Calculations on TS2 for the aqueous H$_{2}$O$_{2}$ oxidation of the Ge-Sn bond in the GeH$_{2}$(OH)-SnH$_{3}$ cluster model of GeSn (3 further explicit waters, etchant at 1 mol/L, multistep oxidation; at this point: Sn-O forms, Ge-Sn breaks and O-O breaks) with ωB97M-V/SMD//B3LYP-D4 yield a Wiberg bond order between the central Ge and the leaving Sn of 0.76, a partial charge on the central Ge from IAO population analysis of 0.69 e and an IAO charge on the leaving Sn of 0.53 e.
Calculations on the first intermediate in the aqueous oxidation of the Ge-Sn bond of GeF3-SnH3 (a cluster model of GeSn) by H2O2 (3 further explicit waters, etchant at 1 mol/L, multistep oxidation; at this point: adduct) with ωB97M-V/SMD//B3LYP-D4 yield a Wiberg bond order between the central Ge and the leaving Sn of 0.83, a partial charge on the central Ge from IAO population analysis of 1.33 e, an IAO charge on the leaving Sn of 0.68 e and a Ge–O Wiberg index for the newly created bond of 0.30.